- PSeY2 (R-3m): DFT-r2SCAN resistivity times mean free path along worst axis 25.0 ×10⁻¹⁶ Ω m²
- C2Hf3N (Immm): DFT-r2SCAN resistivity times mean free path along worst axis 14.9 ×10⁻¹⁶ Ω m²